At the r2SCAN meta-GGA level, orthorhombic ordered Cd0.2Hg0.4Zn0.4S (Imm2, no. 44) (-1.5% (010) biaxial strain) shows a volume per atom of 22.7 Å³ per atom.
According to PET-MAD-S 1.6+D3(BJ) (machine-learned potential), trigonal CrWS2Se2 (P3m1, no. 156) (-2% (0001) biaxial strain) has a volume per atom of 17.9 Å³ per atom.
According to HSE03, CuAu-ordered copper indium sulfide (P-4m2, no. 115) has a theoretical VBM–CBM gap of 0.93 eV. Measurements on CuInS2 (chalcopyrite, I-42d) find a band gap of 1.53 eV (300 K).
At the GGA-PBEsol level, TaReMoP3 (Amm2) shows a near-Fermi-level density of states (DOS, window half-width ≈ 0.2 eV) of 0.418 states/eV per atom.
At the GGA-PBEsol level, CsCuSnN2 (P-4m2) (remark: doubtful) shows a near-Fermi-level density of states (DOS, window half-width ≈ 0.2 eV) of 0.257 states/eV per atom.
According to r2SCAN meta-GGA, Re3Ir (I4/mmm) (-1% biaxial strain in the (001) plane) has a volume per atom of 14.4 Å³ per atom.
According to PW91, MnWF6 (R-3) (+1.6% biaxial strain in the (0001) plane) has a magnetization M of 0.38 μB per atom.
According to GGA-PBE, rhombohedral TiNaNBr (R3m, no. 160) (-1% (11-20) biaxial strain) has a near-Fermi-level density of states (DOS, window half-width ≈ 0.2 eV) of 0.338 states/eV per atom, a Fermi-surface average of v_F of 1.839 10⁵ m/s, an electron spin polarization in an energy window around E_F of 48.40 % and a maximum local spin moment of 1.010 μ_B.